Simulation summary

HISS gives the (101) face of tetragonal Fe2BaSi2 [I4/mmm, No. 139] (7.6 Å slab) a net moment of 1.0 μB per atom. r2SCAN predicts that a (001)-oriented slab of La5Mg6Sr (roughly 8 Å in thickness, a {110} face of the cubic parent, outermost lanthanum substituted with lutetium) has a work function of 3.5 eV. MVS gives Ga substituting for Al (site 2 of 3) in La2Ag3CuAl4 [P-4m2] (12.5% Ga) a density of states within about 0.4 eV of the Fermi level of 0.540 states/eV per atom. r2SCAN predicts that a (110)-oriented slab of Al4CuCoRu2 (roughly 8 Å in thickness, outermost Al sites occupied by Ir) has a net moment of 0.2 μB per atom. r2SCAN predicts that monoclinic TiS3 [P21/m, No. 11] has a calculated widest gap near the Fermi level of 0.517 eV and a calculated gap between filled and empty levels of 0.517 eV. In experiments on it, the band gap is 1.3 eV. HSE06 predicts that a (001)-oriented slab of Pd4PtRh (~13 Å thick, indexed on the ordered crystal's axes, outermost Pd replaced by Ni) has a net moment of 0.7 μB per atom. r2SCAN gives a copper-on-cobalt substitution (Cu_Co) in orthorhombic Ga4CoBa [Pmma, No. 51] (substitution level 1/4) a substitution energy of 0.1 eV. PBEsol gives triclinic Mo2Cu3O9 [P-1, No. 2] (remark: doubtful) an energy of formation of -1.4 eV per atom. r2SCAN gives a neutral Zr vacancy (6-fold site) in Zr10AlSnSb4 [C2] (32-atom cell) a density of states within about 0.4 eV of the Fermi level of 0.687 states/eV per atom. MACE-MPA-0 (machine-learned potential) predicts that the (010) face of orthorhombic Al2ZnNiIr2Zr3 [Amm2, No. 38] (12.2 Å slab) has a surface energy of 2.0 J/m². HSE06 predicts that the (110) face of cubic Zn2HfMg [Fm-3m, No. 225] (6.9 Å slab) has a work function of 4.5 eV. HSE06 predicts that Au substituting for Mg (14-fold site) in BaMg6Al2 [P4/mmm] (2.08% Au) has a density of states within about 0.4 eV of the Fermi level of 0.376 states/eV per atom.